Simulation summary

ordered Pt2Ge0.5Si0.5 in #187; GGA-PBE (remark: doubtful: it includes the strain energy of another functional's geometry); formation energy: -0.31 eV/atom
strontium lead chloride (SrPbCl4) in #166; GGA-PBE; formation energy: -1.87 eV/atom
La2CaSnO6 in R-3; SevenNet-l3i5 (machine-learned potential); formation energy: -2.83 eV/atom
CuAu-ordered In0.5Ga0.5Sb in #115; DFT-LDA; formation energy: -0.09 eV/atom
ordered Cd0.6Zn0.4O in #139; MACE-MPA-0 (machine-learned potential); formation energy: -1.22 eV/atom
Sc-Ti-V compound ScTi2V in #25; r2SCAN meta-GGA (remark: doubtful: it includes the strain energy of another functional's geometry); formation energy: 0.17 eV/atom
hafnium tungsten titanium silicide (HfWTi2Si4) in #6; AM05 (remark: doubtful: it includes the strain energy of another functional's geometry); formation energy: -0.67 eV/atom
Ta3W5 in Pmmm; MS2; formation energy: -0.07 eV/atom
Cd6STe5 in #115; GGA-PBEsol; formation energy: -0.39 eV/atom
PbLaAl2O6 in R32; GGA-PBEsol; formation energy: -2.66 eV/atom
lanthanum bismuth aluminum oxide (La2BiAlO6) in #123; GGA-PBE (remark: doubtful: it includes the strain energy of another functional's geometry); formation energy: -2.32 eV/atom
calcium hafnium arsenide (CaHfAs2) in #166; GGA-PBEsol; formation energy: -1.16 eV/atom